Calculated properties

4H-SiC, H–As complex (H_i–As_Si), k-type Si site, M = 0 μB (q = +2), M = 1 μB (q = +1), metastable structure at q = +2 by r²SCAN (remark: one charge is never the lowest (negative U); the pair isn't bound at some charges; such energies were too low in their lab check) => E_abs for electron photoemission to the conduction band from q = +1 (vertical) 2.60 eV
monoclinic ZrO2, Ga–F complex (Ga_Zr–F_O), charge +1, spin 1/2, on the O site with 3 Zr at a mean 2.09 Å, about C1 symmetry, nucleus: F with 2 Zr at 2.10 to 2.12 Å and 1 Ga at 2.40 Å, part of the defect, 2.78 Å from the atom with the most spin by DD-PBE0 on HSE06 geometries (remark: a lower, rearranged state exists) => isotropic ¹⁹F hyperfine coupling constant -3.47 MHz, anisotropic ¹⁹F hyperfine constant b (A∥ = a + 2b) 4.18 MHz, spin-up minus spin-down electron count in the atom's Voronoi cell 0.000 electrons
α-quartz SiO2, Na–C complex (Na_i–C_Si), charge 0, spin 1/2, about C1 symmetry, nucleus: O with 1 C at 1.37 Å, 1 Si at 1.65 Å and 1 Na at 2.77 Å, 1.37 Å from the atom with the most spin by HSE => ¹⁷O A-tensor eigenvalue of smallest magnitude 9.68 MHz, principal component of A(¹⁷O) with the second-largest magnitude 10.3 MHz, ¹⁷O A-tensor eigenvalue of largest magnitude -38.8 MHz, core spin-polarisation contribution to A_iso(¹⁷O) 11.6 MHz
a-InGaZnO (In:Ga:Zn = 3:2:1), O atom (bonded to 1 In, 2 Ga and 1 Zn; 2.84 Å from the defect) at an O vacancy holding two H (charge 0; as two H on metals; the missing O was bonded to 1 In and 2 Ga; nearest metals Ga at 2.1 Å, In at 2.1 Å, Ga at 2.4 Å, Ga at 3.2 Å and In at 3.7 Å) by HSE06 on r²SCAN geometries (remark: such values missed their lab check; a learned potential made the glass) => oxygen-17 quadrupolar coupling C_Q 2.37 MHz
single W adatom on a single pseudomorphic layer of Ir on Rh(111) by r²SCAN+rVV10 (remark: this method missed its lab check on metal adatoms; the program warned about an electronic state; the slab's magnetism may be an artefact; the added element's arrangement is assumed) => adsorption energy referenced to the isolated gas-phase atom (negative if bound) -6.751 eV
Si(110) surface with each topmost Si atom bonded to one H atom, etch step (*Si)Si(OH)3 + H2O(g) → *SiH + Si(OH)4(g) (H2O breaking the last Si-Si back bond; once the site has reacted with 2 H2O), simulation cell of 1.25 nm² by RPBE//r²SCAN+rVV10 (remark: r2SCAN+rVV10 missed its lab check on barriers) => forward barrier from the adsorbed state 1.25 eV, TS energy relative to isolated reactants 1.07 eV
three-step thermal ALD of Mo on the Mo(110) surface with sequential MoI4, CH3CH2I and H2 exposures, doses: 10 Pa for 2 s then 100 Pa for 10 s then 100 Pa for 10 s, with 5 s purges by a mean-field microkinetic model on rev-vdW-DF2 (worse than guessing on published processes) (remark: this model missed its lab check; by-products leave only because the model's crowding weakens their binding; unlimited, CVD-like growth from an endless supply of gas, with solid C favoured; the outcome rests on a by-product's vapour pressure, which is very unsure) => net GPC (Mo, 400 °C) 72 atoms/nm²
Ru [P6_3/mmc], cleavage along a (0001) plane doped with As at Ru sites, arsenic sheet concentration 3.95/nm², equivalent to 1 in every 4 primitive planar cells, neutral supercell, split at an interlayer distance of 2.13 Å by r²SCAN (remark: r2SCAN probably overstates the clean faces' magnetism) => rigid separation energy in the large-separation limit 4.569 J/m^2
InHF2 + SiH4 → InH2F + SiH3F ligand-exchange transition state in the gas phase, on the singlet surface by ωB97X-D3(BJ) => imag. freq. (abs. value) 255 cm-1, length of the extra indium-silicon bond connecting the two reaction partners 2.98 angstrom, Mayer bond order of the additional In–Si bond between the two reactants 0.19, sum of Hirshfeld atomic charges Σq over the fragment from reactant 1 0.01 e
Zn2SnO4 (P4122) with 25% of the Sn sites occupied by Ta (3.1×10²¹ cm⁻³), periodically repeated neutral dopants, lattice constants fixed at the undoped r2SCAN values, no SOC by HSE06 on r²SCAN geometries (remark: this method missed its lab check) => calculated Eg(charged) − Eg(neutral) for the undoped host with as many extra electrons in jellium -0.291 eV, shift of the absorption edge to higher energy in the dopant-free host with the same number of extra electrons in jellium 1.766 eV, optical effective mass of the undoped host with the same number of electrons added in a jellium background 0.539 m_e, bare plasma frequency ωp of the dopant-free host with equally many electrons in jellium 2.81 eV
α-Al2O3, Te-on-O substitution (Te_O), overall spin moment 1 μB when the defect charge is -1, 0 μB when it is -2 by HISS (remark: one charge is never the lowest (negative U)) => total mass-weighted distortion ΔQ (-1/-2) 1.81 amu^½ Å, maximum displacement of any atom between the q = -1 and q = -2 geometries 0.17 angstrom
gaseous Ni(dmae)2, name: bis(2-dimethylaminoethoxo)nickel by binary-encounter-Bethe (BEB) theory on G0W0 levels//ωB97X-D3(BJ) (remark: not checked against measurements) => peak total electron-impact ionisation cross-section 36.8 Å², electron energy at the ionization cross section maximum 82 eV
ferroelectric orthorhombic HfO2, Mg–Mg complex (Mg_Hf–Mg_Hf), charge -1, spin 1/2, about C1 symmetry, nucleus: Mg with 6 O at 2.05 to 2.30 Å, part of the defect, 3.19 Å from the atom with the most spin by DD-PBE0 on HSE06 geometries (remark: this charge is never the stable one; the electron may be partly the host's own; the isotropic part lacks core polarization) => isotropic HFCC of magnesium-25 -0.97 MHz, axial component b of the ²⁵Mg hyperfine tensor (A∥ = A_iso + 2b) -0.53 MHz
WO3 in non-crystalline form, reaction W-O + NH3 → W-NH2 + H-O of one molecule with one W-O bond, W–O bond length 1.7 Å (typical site), attacked W coordination 5 O, leaving O coordination 1 W by transition-state theory on r²SCAN+rVV10 (remark: not checked against measurements; a learned potential made the glass; its cells are open ones, with large voids; the search is unsure in glasses with a metal; the attacked bond doesn't fully break; no tunnelling or back reaction) => log10 rate coefficient (s⁻¹, molecule already at the bond, 400 °C) 0.4, base-10 logarithm of the per-bond reaction rate in s⁻¹ under equilibrium with the gas phase (p = 1 bar, T = 400 °C) 0.4, log10 rate coefficient (s⁻¹, molecule already at the bond, 900 °C) 6.1, base-10 logarithm of the per-bond reaction rate in s⁻¹ under equilibrium with the gas phase (p = 1 bar, T = 900 °C) 3.5
AlN, vacancy–Ga complex (V_N–Ga_Al), N↑ − N↓ equivalent to 1 μB at q = 0 and 0 μB at q = -1, higher-lying local minimum at q = 0 by DD-r²SCAN + one-dimensional multiphonon theory with HSE06 coupling (remark: a lower electronic state was found; such values missed their lab check badly, and real capture can be far faster) => σn (direct multiphonon, 300 K, q = 0) 4.6e-19 cm²
NbN [P-6m2], Os diffusion by exchange with a vacancy, N-site substitutional–vacancy pair, vacancy also on the N site by RPBE on r²SCAN geometries (remark: not checked against measurements; activation energies built on it missed their lab check) => migration energy in the (001) plane 3.04 eV, upper bound on the migration barrier for three-dimensional diffusion 4.04 eV, highest saddle-point energy for solute jumps, relative to the most stable solute–vacancy pair 2.12 eV